Crystal	Space group	Case	experimental value	Theory	Remark	Result
NbPt3	P63/mmc	-	-	DFT (PBEsol)	-	formation enthalpy -0.67 eV atom⁻¹
Ag2CdSnS3Se	Cm	-	-	HISS	-	bulk elastic modulus 55 GPa
KAgAl2S4	I-42m	-	-	HSE06 hybrid DFT	-	bulk elastic modulus 52 GPa
monoclinic AgK2Rb2F5	C2/m	-	-	r2SCAN+SOC	-	calculated lowest direct band-gap energy E_dir 3.307 eV
10H-zinc sulphide	P6_3mc	-1.5% biaxial strain in the (11-20) plane	unstrained ZnS (sphalerite, F-43m): band gap 3.6 eV (at Γ)	DD-r2SCANH	-	calculated lowest direct band-gap energy E_dir 3.998 eV
hexagonal HgScAu2Si2	P-6m2	+4.5% biaxial strain in the (0001) plane, other dimensions held	-	HSE06 hybrid DFT	-	calculated energy gap 0.00 eV
monoclinic Ba2La2O2S3	C2/m	-	-	HSE06 hybrid DFT	-	V/N 26.4 Å³ per atom
Ca2GeSe4	Ama2	-	-	TASK	-	reciprocal of the direction-averaged inverse hole effective mass 1.165 mₑ
Hf5S	C2/m	-	-	r2SCAN meta-GGA	-	V/N 21.0 Å³ per atom
rhombohedral lanthanum dibromide	R3m	-	-	vdW-DF-cx	-	calculated energy gap 0.00 eV
rhombohedral tellurium trioxide	R-3c	-0.8% biaxial strain in the (10-10) plane	-	DFT (PBEsol)	-	static k value 14.5
rhombohedral Mg3AlGaSe6	R3m	+3% uniaxial strain along [1-100]	-	rMS-RPBEl	-	calculated lowest direct band-gap energy E_dir 0.207 eV
trigonal Ga3P2As	P3m1	-1.5% biaxial strain in the (0001) plane	-	GFN1-xTB (tight binding)	-	V/N 22.5 Å³ per atom
BaGaGeF	P4/nmm	-	-	SG4	-	DOS within ~0.2 eV of EF 0.097 states/eV per atom
rhombohedral AgLi4NBr2	R-3m	-	-	MACE-MPA-0 (machine-learned potential)	-	formation enthalpy -0.69 eV atom⁻¹
A15 trimolybdenum silicide	-	on the lattice of Ti3Si	-	DFT (PBEsol)	without LO-TO splitting	highest optical phonon frequency at Γ 307 cm-1
monoclinic Rb4AuICl2	P2/m	-	-	DFT (PBEsol)	-	formation enthalpy -1.41 eV atom⁻¹
trigonal Fe7Al2	P-3m1	at 9 GPa	-	SCAN+rVV10	-	DOS within ~0.2 eV of EF 0.506 states/eV per atom; degree of spin polarisation around EF -28.35 %; highest spin magnetic moment among all atomic sites 2.438 μ_B
Al3N2As	P63mc	-	-	DFT-LDA	-	DOS within ~0.4 eV of EF 0.190 states/eV per atom
rhombohedral MgAgBr3	R-3	on the lattice of MgAgCl3	-	DD-RSH-CAM	-	calculated lowest direct band-gap energy E_dir 5.247 eV
tetragonal HgCd2ZnTe4	I-4	-	-	PET-MAD-S 1.6 (machine-learned potential)	-	bulk elastic modulus 41 GPa
tetragonal KLi2VO4	I-42m	-	-	HSE06 hybrid DFT	-	crystallographic density Dx 2.774 g cm⁻³; average nearest-neighbor distance ⟨dNN⟩ 1.910 angstrom; cell parameter a 5.299 angstrom; lattice parameter c 7.160 angstrom; average distance from the Li site to its 4 nearest neighbors 2.090 angstrom
orthorhombic HfTa2Ge2Si4	C222	-	-	r2SCAN meta-GGA	-	dimensionless electron–phonon coupling λel-ph 0.268; mean free path le of conduction electrons at 300 K 16.26 nm
tetragonal Cs2Na2SeTe	P4mm	-	-	PET-MAD-S 1.6 (machine-learned potential)	-	V/N 36.7 Å³ per atom